DFT results

We ran hybrid DFT (HSE06) on triclinic Zn₄Cd₆SeSTe₈ in P1, #1 (remark: doubtful: it includes the strain energy of another functional's geometry) and found that its energy of mixing from Zn2Cd3SeTe4 and Zn2Cd3STe4 in the Cm structure is 0.129 meV/atom.